Formula & Space group & Case & Theory & Result & measured \\
\hline
Heusler TiAlRu$_2$ & Fm$\bar{3}$m, #225 & - & PBEsol & crystal density 8.391 g/cm^3; average distance from each atom to its closest neighbor 2.611 Å; length of lattice vector a 6.030 Å; average Al-site bond length (8 nearest neighbors) 2.611 Å & - \\
cubic Cd4 O7 Te1 & F$\bar{4}$3m, #216 & - & LDA & crystal density 6.144 g/cm^3; average Cd-site bond length (4 nearest neighbors) 2.127 Å & - \\
B2 MgLi & - & - & r²SCAN & crystal density 1.295 g/cm^3; average distance from each atom to its closest neighbor 2.963 Å; length of lattice vector a 3.422 Å; average Li-site bond length (8 nearest neighbors) 2.963 Å & - \\
trigonal Ga2 S1 Se3 Tl2 & P3m1, #156 & - & PBE+D3(BJ) & crystal density 6.342 g/cm^3; average distance from each atom to its closest neighbor 2.575 Å; length of lattice vector a 3.901 Å; lattice constant c 16.23 Å; average Tl-site bond length (4 nearest neighbors) 2.726 Å & - \\
C15 YIr$_2$ & Fd$\bar{3}$m, #227 & -0.5% (001) biaxial strain & PBEsol & crystal density 15.02 g/cm^3; average distance from each atom to its closest neighbor 2.789 Å; shortest Y nearest-neighbour distance 3.094 Å; distance from Y to its farthest first-shell neighbor 3.240 Å; strain perpendicular to the (001) plane 0.531 % & - \\
MgZnSe2 & P3m1 & P3m1 order with 25% unlike pairs & LDA & crystal density 4.375 g/cm^3; average distance from each atom to its closest neighbor 2.458 Å; length of lattice vector a 4.037 Å; lattice constant c 26.64 Å & - \\
orthorhombic Al1 N4 Sc3 & Cmmm, #65 & - & PBEsol & crystal density 4.294 g/cm^3; average distance from each atom to its closest neighbor 2.168 Å; length of lattice vector a 6.176 Å; unit-cell edge length b 8.805 Å; lattice constant c 3.099 Å; average Al-site bond length (6 nearest neighbors) 2.144 Å & - \\
rhombohedral C1 Hf1 N1 Zr1 & R3m, #160 & - & PBEsol & crystal density 10.19 g/cm^3; average distance from each atom to its closest neighbor 2.281 Å; length of lattice vector a 3.240 Å; lattice constant c 15.89 Å; average C-site bond length (6 nearest neighbors) 2.285 Å & - \\
hexagonal Ge1 Ti1 & P6$_3$/mmc, #194 & - & PBE & crystal density 4.610 g/cm^3; average distance from each atom to its closest neighbor 2.533 Å; length of lattice vector a 4.448 Å; lattice constant c 5.065 Å; average Ti-site bond length (4 nearest neighbors) 2.550 Å & Ge1 Ti1 (orthorhombic, Pmm2): density = 5.86 g/cm³ \\
cubic Al2 Pt1 Ti1 & Fm$\bar{3}$m, #225 & -1% strain applied along the [110] axis & PBE & crystal density 8.132 g/cm^3; average distance from each atom to its closest neighbor 2.690 Å; shortest Al nearest-neighbour distance 2.689 Å; distance from Al to its farthest first-shell neighbor 2.712 Å; strain averaged over the two transverse directions 0.344 % & - \\
ZrSiC2 & P63mc & - & PBE & crystal density 4.407 g/cm^3; average distance from each atom to its closest neighbor 1.963 Å; length of lattice vector a 3.377 Å; lattice constant c 10.93 Å; average Zr-site bond length (4 nearest neighbors) 2.151 Å & - \\
C11b NbSi2 & I4/mmm & - & PBEsol & crystal density 5.692 g/cm^3; average distance from each atom to its closest neighbor 2.671 Å; length of lattice vector a 3.257 Å; lattice constant c 8.202 Å; average Si-site bond length (10 nearest neighbors) 2.688 Å & NbSi2 (P6222): density = 5.7 g/cm³ (X-ray) \\